First-principles data

Compound  System  Functional  Remark  Result
non-crystalline In–Ga–Zn oxide with [In]:[Ga]:[Zn] = 3:2:1  O atom (bonded to 1 In, 1 Ga and 1 Zn; 3.15 Å from the defect) at interstitial H (charge -1; as a hydroxyl; nearest metals Ga at 2.3 Å, In at 2.3 Å, In at 2.6 Å, In at 2.9 Å and Ga at 2.9 Å)  HSE06 on r2SCAN geometries  such values missed their lab check; a learned potential made the glass; it may ionize in a larger cell; metals trap two of the electrons, and in HSE06 such forms are almost never as stable as charge +1  C_Q (e²qQ/h) of ¹⁷O 5.93 MHz
amorphous In-Zn mixed oxide with a molar In-to-Zn ratio of 2:1  O atom (bonded to 3 In and 1 Zn; 3.17 Å from the defect) at an O vacancy holding one H (charge +1; as H on metal; the missing O was bonded to 3 In; nearest metals In at 2.0 Å, In at 2.3 Å, In at 2.4 Å, In at 3.1 Å and In at 3.2 Å)  HSE06 on r2SCAN geometries  such values missed their lab check; a learned potential made the glass; the structure isn't a minimum in HSE06  C_Q (e²qQ/h) of ¹⁷O -2.27 MHz
amorphous In-Ga oxide (In:Ga = 3:1)  O atom (bonded to 1 In and 2 Ga; 3.66 Å from the defect) at interstitial H (charge +1; as a hydroxyl; nearest metals Ga at 2.2 Å, In at 2.6 Å, In at 2.6 Å, In at 2.7 Å and In at 2.7 Å)  HSE06 on r2SCAN geometries  such values missed their lab check; a learned potential made the glass  C_Q (e²qQ/h) of ¹⁷O 5.13 MHz
a-InGaZnO<sub>4</sub> (cooling rate 270 K/ps)  O atom (bonded to 3 In and 1 Zn; 3.42 Å from the defect) at an O vacancy (charge +2; the missing O was bonded to 1 In and 2 Ga; nearest metals Ga at 2.0 Å, In at 2.1 Å, In at 2.8 Å, Ga at 3.0 Å and Ga at 3.1 Å)  HSE06 on r2SCAN geometries  such values missed their lab check; a learned potential made the glass  C_Q (e²qQ/h) of ¹⁷O -1.11 MHz
non-crystalline In–Ga–Zn oxide with [In]:[Ga]:[Zn] = 1:3:6  O atom (bonded to 1 Ga and 3 Zn; 3.57 Å from the defect) at an O vacancy holding two H (charge +2; as one H on metal and a hydroxyl; the missing O was bonded to 1 Ga and 3 Zn; nearest metals Ga at 1.6 Å, Zn at 2.1 Å, Zn at 2.1 Å, Zn at 2.6 Å and In at 3.4 Å)  HSE06 on r2SCAN geometries  such values missed their lab check; a learned potential made the glass  C_Q (e²qQ/h) of ¹⁷O -2.18 MHz
amorphous Ga-Zn oxide (Ga:Zn = 5:1)  O atom (bonded to 2 Ga and 2 Zn; 3.74 Å from the defect) at interstitial H (charge -1; as H on metal; nearest metals Zn at 1.7 Å, Ga at 1.7 Å, Zn at 2.8 Å, Ga at 3.1 Å and Ga at 3.1 Å)  HSE06 on r2SCAN geometries  such values missed their lab check; a learned potential made the glass; usually not the lowest form at this charge  C_Q (e²qQ/h) of ¹⁷O -3.23 MHz
non-crystalline In–Ga–Zn oxide with [In]:[Ga]:[Zn] = 2:1:3  O atom (bonded to 2 In and 1 Ga; 2.94 Å from the defect) at an O vacancy holding one H (charge -1; as H on metal; the missing O was bonded to 3 In and 1 Zn; nearest metals In at 2.0 Å, Zn at 2.4 Å, In at 2.4 Å, In at 2.5 Å and Zn at 2.9 Å)  r2SCAN  such values missed their lab check; a learned potential made the glass; metals trap two of the electrons, and in HSE06 such forms are almost never as stable as charge +1; includes a lasting rearrangement of the glass  C_Q (e²qQ/h) of ¹⁷O 5.26 MHz; electric field gradient asymmetry parameter 0.66
amorphous Ga-Zn oxide (Ga:Zn = 1:2)  O atom (bonded to 1 Ga and 4 Zn; to 1 Ga and 3 Zn without the defect; 3.38 Å from the defect) at interstitial H (charge +1; as a hydroxyl; nearest metals Ga at 2.5 Å, Zn at 2.5 Å, Zn at 2.8 Å, Ga at 3.0 Å and Zn at 3.3 Å)  LAK on r2SCAN geometries  such values missed their lab check; a learned potential made the glass; includes a lasting rearrangement of the glass  C_Q (e²qQ/h) of ¹⁷O -1.31 MHz
non-crystalline In–Ga–Zn oxide with [In]:[Ga]:[Zn] = 1:4:1  O atom (bonded to 3 Ga; 3.88 Å from the defect) at an O vacancy holding two H (charge 0; as two H on metals; the missing O was bonded to 1 In, 1 Ga and 1 Zn; nearest metals Ga at 1.7 Å, Zn at 2.1 Å, In at 2.3 Å, Ga at 3.3 Å and Ga at 3.7 Å)  HSE06 on r2SCAN geometries  such values missed their lab check; a learned potential made the glass  C_Q (e²qQ/h) of ¹⁷O 5.00 MHz
amorphous In-Ga mixed oxide with a molar In-to-Ga ratio of 1:5  O atom (bonded to 2 Ga; 4.00 Å from the defect) at an O vacancy (charge 0; the missing O was bonded to 4 Ga; nearest metals Ga at 1.9 Å, Ga at 1.9 Å, Ga at 2.4 Å, Ga at 2.8 Å and Ga at 3.1 Å)  LAK on r2SCAN geometries  such values missed their lab check; a learned potential made the glass; includes a lasting rearrangement of the glass; the sign means little, as η is near 1  C_Q (e²qQ/h) of ¹⁷O -3.28 MHz
amorphous Ga-Zn mixed oxide with a molar Ga-to-Zn ratio of 1:1  O atom (bonded to 1 Ga and 3 Zn at 1.84 to 2.10 Å), quenched sample no. 6, free of defects  HSE06 on r2SCAN geometries  such values missed their lab check; a learned potential made the glass  C_Q (e²qQ/h) of ¹⁷O -1.62 MHz
amorphous In-Zn mixed oxide with a molar In-to-Zn ratio of 5:1  O atom (bonded to 3 In; 3.69 Å from the defect) at an O vacancy holding one H (charge -1; as H on metal; the missing O was bonded to 4 In; nearest metals In at 1.9 Å, In at 2.0 Å, In at 2.3 Å, In at 2.9 Å and Zn at 3.7 Å)  LAK on r2SCAN geometries  such values missed their lab check; a learned potential made the glass; it may ionize in a larger cell; metals trap two of the electrons, and in HSE06 such forms are almost never as stable as charge +1  C_Q (e²qQ/h) of ¹⁷O 4.23 MHz
amorphous In-Zn oxide (In:Zn = 1:1)  O atom (bonded to 2 In and 2 Zn; 2.89 Å from the defect) at interstitial H (charge -1; as a hydroxyl; nearest metals In at 2.6 Å, Zn at 2.6 Å, In at 2.6 Å, In at 2.9 Å and Zn at 2.9 Å)  r2SCAN  such values missed their lab check; a learned potential made the glass; metals trap two of the electrons, and in HSE06 such forms are almost never as stable as charge +1; includes a lasting rearrangement of the glass  C_Q (e²qQ/h) of ¹⁷O -2.24 MHz; electric field gradient asymmetry parameter 0.81
amorphous-phase Ga<sub>2</sub>O<sub>3</sub>  O atom (bonded to 3 Ga; 3.77 Å from the defect) at an O vacancy holding two H (charge +2; as one H on metal and a hydroxyl; the missing O was bonded to 3 Ga; nearest metals Ga at 1.8 Å, Ga at 1.8 Å, Ga at 2.3 Å, Ga at 2.9 Å and Ga at 3.3 Å)  LAK on r2SCAN geometries  such values missed their lab check; a learned potential made the glass  C_Q (e²qQ/h) of ¹⁷O 4.36 MHz
amorphous In-Ga-Zn oxide (In:Ga:Zn = 4:1:1)  O atom (bonded to 1 In, 2 Ga and 1 Zn; 3.39 Å from the defect) at an O vacancy with one H 2.6 Å away (charge -1; as H on metal; the missing O was bonded to 3 In and 1 Zn; the metals nearest to the vacant site are Ga at 1.7 Å, In at 1.7 Å, In at 2.5 Å, In at 2.9 Å and Zn at 3.2 Å)  LAK on r2SCAN geometries  such values missed their lab check; a learned potential made the glass; metals trap two of the electrons, and in HSE06 such forms are almost never as stable as charge +1  C_Q (e²qQ/h) of ¹⁷O 1.58 MHz
amorphous In-Ga oxide (In:Ga = 1:2)  O atom (bonded to 3 Ga; 3.37 Å from the defect) at interstitial H (charge +1; as a hydroxyl; nearest metals Ga at 2.4 Å, Ga at 2.4 Å, Ga at 3.0 Å, Ga at 3.1 Å and In at 3.4 Å)  HSE06 on r2SCAN geometries  such values missed their lab check; a learned potential made the glass  C_Q (e²qQ/h) of ¹⁷O 6.55 MHz
amorphous In-Ga oxide (In:Ga = 2:1)  O atom (bonded to 3 In and 1 Ga; 3.63 Å from the defect) at interstitial H (charge -1; as a hydroxyl; nearest metals Ga at 2.4 Å, In at 2.7 Å, In at 2.8 Å, Ga at 2.8 Å and In at 3.0 Å)  r2SCAN  such values missed their lab check; a learned potential made the glass; it may ionize in a larger cell; metals trap two of the electrons, and in HSE06 such forms are almost never as stable as charge +1  C_Q (e²qQ/h) of ¹⁷O 3.28 MHz; electric field gradient asymmetry parameter 0.59
amorphous Ga-Zn mixed oxide with a molar Ga-to-Zn ratio of 2:1  O atom (bonded to 2 Ga and 1 Zn; 3.11 Å from the defect) at an O vacancy (charge 0; the missing O was bonded to 2 Ga and 1 Zn; nearest metals Ga at 1.7 Å, Zn at 1.7 Å, Ga at 2.4 Å, Ga at 3.2 Å and Ga at 3.5 Å)  LAK on r2SCAN geometries  such values missed their lab check; a learned potential made the glass  C_Q (e²qQ/h) of ¹⁷O 5.74 MHz
non-crystalline In–Ga–Zn oxide with [In]:[Ga]:[Zn] = 10:1:1  O atom (bonded to 4 In; 3.61 Å from the defect) at interstitial H (charge -1; as a hydroxyl; nearest metals Ga at 2.5 Å, In at 2.7 Å, In at 2.9 Å, In at 2.9 Å and In at 2.9 Å)  r2SCAN  such values missed their lab check; a learned potential made the glass; metals trap two of the electrons, and in HSE06 such forms are almost never as stable as charge +1  C_Q (e²qQ/h) of ¹⁷O -2.55 MHz; electric field gradient asymmetry parameter 0.66
non-crystalline In–Ga–Zn oxide with [In]:[Ga]:[Zn] = 1:3:2  O atom (bonded to 3 Ga at 1.80 to 2.10 Å), quenched sample no. 6, free of defects  r2SCAN  such values missed their lab check; a learned potential made the glass  C_Q (e²qQ/h) of ¹⁷O 5.52 MHz; electric field gradient asymmetry parameter 0.58
non-crystalline In–Ga–Zn oxide with [In]:[Ga]:[Zn] = 5:1:6  O atom (bonded to 2 In and 2 Zn; 2.41 Å from the defect) at interstitial H (charge -1; as H on metal; nearest metals Zn at 1.6 Å, Zn at 1.9 Å, In at 2.0 Å, Zn at 2.2 Å and In at 3.4 Å)  LAK on r2SCAN geometries  such values missed their lab check; a learned potential made the glass; usually not the lowest form at this charge  C_Q (e²qQ/h) of ¹⁷O 2.24 MHz
non-crystalline In–Ga–Zn oxide with [In]:[Ga]:[Zn] = 1:1:2  O atom (bonded to 4 Zn; 3.96 Å from the defect) at interstitial H (charge -1; as a hydroxyl; nearest metals Zn at 2.4 Å, Zn at 2.5 Å, Zn at 2.5 Å, Ga at 2.5 Å and Zn at 2.9 Å)  LAK on r2SCAN geometries  such values missed their lab check; a learned potential made the glass; it may ionize in a larger cell; metals trap two of the electrons, and in HSE06 such forms are almost never as stable as charge +1  C_Q (e²qQ/h) of ¹⁷O -1.93 MHz
non-crystalline In–Ga–Zn oxide with [In]:[Ga]:[Zn] = 2:3:1  O atom (bonded to 1 In and 2 Ga; 2.94 Å from the defect) at interstitial H (charge -1; as a hydroxyl; nearest metals Zn at 2.4 Å, Ga at 2.6 Å, In at 2.7 Å, In at 2.8 Å and Ga at 3.0 Å)  r2SCAN  such values missed their lab check; a learned potential made the glass; it may ionize in a larger cell; metals trap two of the electrons, and in HSE06 such forms are almost never as stable as charge +1  C_Q (e²qQ/h) of ¹⁷O 6.33 MHz; electric field gradient asymmetry parameter 0.25
amorphous In-Zn mixed oxide with a molar In-to-Zn ratio of 1:2  O atom (bonded to 2 In and 2 Zn; 2.95 Å from the defect) at interstitial H (charge -1; as H on metal; nearest metals Zn at 1.6 Å, In at 2.2 Å, Zn at 2.4 Å, Zn at 3.1 Å and In at 3.3 Å)  r2SCAN  such values missed their lab check; a learned potential made the glass; usually not the lowest form at this charge  C_Q (e²qQ/h) of ¹⁷O -2.60 MHz; electric field gradient asymmetry parameter 0.57